Computed values

crystal  system  method  remark  base-10 logarithm of the uptake rate on Ru(0001) relative to Si3N4 at 150 °C  base-10 logarithm of the uptake rate on Ru(0001) relative to Si3N4 at 250 °C  base-10 logarithm of the uptake rate on Ru(0001) relative to Si3N4 at 350 °C
pristine Ru(0001) compared with an amorphous Si3N4 surface carrying 4.3 NH2 and 4.3 NH groups per nm²  initial uptake of bis(ethylcyclopentadienyl)ruthenium after the inhibitor N,N-dimethylaniline (100 Pa; a layer with a one-molecule gap in each cell wherever it stays), precursor at 10 Pa  transition-state theory on rev-vdW-DF2//r2SCAN+rVV10 (no better than guessing on published processes)  this method missed its lab check on sticking probabilities; first steps on ideal surfaces, not a film's selectivity; one patch of a glass that a learned potential made; the slab has a lower form; this approach missed its lab check on selectivity; uptake on Ru(0001) is rough; uptake on Si3N4 is rough  24.3  20.7  18.2